VCoSi (No. 216), carriers: holes
functional: PBEsol, with the gap widened to HSE06's
ion-clamped dielectric constant (E<sub>g</sub> increased to the HSE06 value): 20.2
static dielectric constant ε<sub>0</sub> with a scissor correction to the HSE06 gap: 35.3

beryllium silicate (Be<sub>2</sub>SiO<sub>4</sub>) (No. 122), temperature: 300, grain: 20
functional: Boltzmann equation in PET-MAD, on a structure that the potential relaxed and DFT didn't
average lattice thermal conductivity at 300 K from the Boltzmann transport equation with a machine-learned potential: 89.91 W/(m K)
lattice thermal conductivity (LTC) along the highest-LTC direction, MLFF-based BTE, 300 K: 90.40 W/(m K)
min. principal κ<sub>L</sub> (300 K, BTE, MLIP): 88.92 W/(m K)
ratio of maximum to minimum directional lattice thermal conductivity at 300 K from the Boltzmann transport equation with a machine learning interatomic potential: 1.02
average lattice thermal conductivity without isotope scattering at 300 K from the Boltzmann transport equation with a machine-learned interatomic potential: 91.14 W/(m K)
mean frequency-normalised phonon linewidth at 300 K from MLIP-based Boltzmann transport: 0.29 %

pyrochlore bismuth pyrotitanate
functional: HSE06 hybrid DFT
electron complexity factor (HSE06): 3.5
HSE06 electron effective mass along the lightest direction: 1.19 m_0
largest principal electron effective mass (HSE06): 1.19 m_0
smallest HSE06 direct gap between the first and second conduction bands near the band edge: 0.04 eV
assured HSE06 conduction-band complexity factor: 3.5
assured DOS mass m<sub>d</sub>* for electrons from HSE06: 2.60 m_0

AgO (P42/mmc), (100) surface
functional: r2SCAN meta-GGA
E<sub>surf</sub>: 0.7 J m⁻²

bismuth manganite (BiMnO<sub>3</sub>) (No. 9)
functional: r2SCAN+U
maximum local magnetic moment: 3.47 μ_B
magnetisation μ<sub>0M</sub>: 0.75 T
abs((N_↑ − N_↓)/(N_↑ + N_↓)) at E<sub>F</sub>: 100 %
FM stabilisation energy against the most favourable competing order: 56 meV per magnetic atom
experimental value: BiMnO3 (monoclinic perovskite, C2): ordered moment 3.2 μB (for Mn, 20 K, neutron powder diffraction); BiMnO3 (monoclinic perovskite, C2/c): saturation moment per atom 0.72 μB

Ni<sub>4</sub>Pt (No. 87)
functional: r2SCAN meta-GGA
total magnetic moment per atom: 0.7 μB/atom

Ba4SrRh2Pd2Ge4H5F (Imm2)
functional: DFT (PBEsol)
K<sub>0</sub>: 54 GPa

TiTa<sub>2</sub>W<sub>3</sub>RuOs<sub>2</sub>Sn (No. 129)
functional: r2SCAN meta-GGA
cell volume per atom: 16 Å3/atom